Calculated properties

| compound | symmetry | functional | calculated band gap [eV] |
|---|---|---|---|
| NaCuSe | P4/nmm | HSE06 hybrid DFT | 1.19 |